[PET-OMAD-S (machine-learned potential)] Hf5TiN5 in C2/m: formation energy from the elements = -1.78 eV per atom
[HSE] Sr3EuMg4Bi8 in Amm2: formation energy from the elements = -0.70 eV per atom
[GGA-PBEsol] Y2P2TeSe in P-1: formation energy from the elements = -1.32 eV per atom
[HSE] hafnium tantalum niobium carbide HfTa2Nb2C5 in C2/m (remark: doubtful: it includes the strain energy of another functional's geometry): formation energy from the elements = -0.80 eV per atom
[PET-MAD-S 1.6 (machine-learned potential)] ordered Fr4Hf0.5Zr0.5Te4 in Amm2: formation energy from the elements = -1.18 eV per atom
[MACE-MPA-0 (machine-learned potential)] rubidium lutetium oxide RbLuO2 in P63/mmc: formation energy from the elements = -2.90 eV per atom
[OFR2] Mg-Hf-Pt-Bi compound MgHfPt2Bi2 in I-42d (remark: doubtful: it includes the strain energy of another functional's geometry): formation energy from the elements = -0.68 eV per atom
[OFR2] Ca4Ag16Bi3Sb in P-43m: formation energy from the elements = -0.23 eV per atom
[PET-MAD-S 1.6 (machine-learned potential)] sodium bisulfide in R3m: formation energy from the elements = -0.81 eV per atom; vs experiment: NaHS (R-3m): formation enthalpy -238.9 kJ/mol (298.15 K)
[optB88-vdW] Al3ZnLi2Ni3Sc3 in Imm2 (remark: doubtful: it includes the strain energy of another functional's geometry): formation energy from the elements = -0.50 eV per atom
[vdW-DF-cx] zirconium titanium sulfide Zr2TiS6 in C2/m, isolated sheet, 1 layer: formation energy from the elements = -1.61 eV per atom
[HSE] barium lead hafnium oxide Ba4Pb2HfO8 in I4/mmm: formation energy from the elements = -2.41 eV per atom
[GGA-PBEsol] Ti2TaGe6 in C222: formation energy from the elements = -0.47 eV per atom
[HSE] palladium tin selenide Pd2SnSe3 in P-3m1 (remark: doubtful: it includes the strain energy of another functional's geometry): formation energy from the elements = -0.41 eV per atom
[MACE-MPA-0+D3(BJ) (machine-learned potential)] hafnium zirconium nickel arsenide Hf2ZrNi4As4 in I-42m: formation energy from the elements = -0.69 eV per atom
[PET-OMAD-S (machine-learned potential)] Ag-In compound Ag8In3 in C2/m: formation energy from the elements = -0.05 eV per atom
[r²SCAN] Ca-La-Cu compound Ca2LaCu in P4mm: formation energy from the elements = -0.02 eV per atom
[r²SCAN] ordered PbS0.2Se0.4Te0.4 in Immm: formation energy from the elements = -0.58 eV per atom
[r²SCAN] AgCdHgBSe4 in I-4: formation energy from the elements = -0.29 eV per atom
[r²SCAN] scandium zirconium oxide Sc2ZrO in P63/mmc: formation energy from the elements = -1.60 eV per atom
[MACE-MPA-0 (machine-learned potential)] cesium thallium vanadium selenide Cs2TlVSe4 in I-42m: formation energy from the elements = -0.90 eV per atom
[r²SCAN] lanthanum platinum rhodium germanide LaPtRhGe2 in P4/nmm: formation energy from the elements = -1.03 eV per atom
[r²SCAN] Sc-Pd-Sn compound Sc2Pd2Sn in P4/mbm: formation energy from the elements = -0.92 eV per atom
[vdW-DF-cx] AgLiCs2Br3Cl in P4mm (remark: doubtful: it includes the strain energy of another functional's geometry): formation energy from the elements = -1.74 eV per atom
[r2SCAN+SOC] PbAgSeF in P4/nmm (remark: doubtful: it includes the strain energy of another functional's geometry): formation energy from the elements = -1.09 eV per atom
[HSE] yttrium scandium gallium oxide YSc2GaO in Cmcm: formation energy from the elements = -1.52 eV per atom
[r²SCAN] IrIn3 in Pnma: formation energy from the elements = -0.27 eV per atom
[r²SCAN] calcium iridium iron germanide CaIrFeGe2 in I-4m2 (remark: doubtful: it includes the strain energy of another functional's geometry): formation energy from the elements = -0.47 eV per atom
[SOGGA] zirconium titanium nitride ZrTi2N4 in Cmcm (remark: doubtful: it includes the strain energy of another functional's geometry): formation energy from the elements = -1.66 eV per atom
[SG4] Sr2Au3Al6 in P-62m (remark: doubtful: it includes the strain energy of another functional's geometry): formation energy from the elements = -0.47 eV per atom
[DFT-LDA] Sn2TaS4Se2 in Cm (remark: doubtful: it includes the strain energy of another functional's geometry): formation energy from the elements = -0.57 eV per atom
[HSE] magnesium yttrium sulfide MgY2S3 in I4/mmm (remark: doubtful: it includes the strain energy of another functional's geometry): formation energy from the elements = -1.96 eV per atom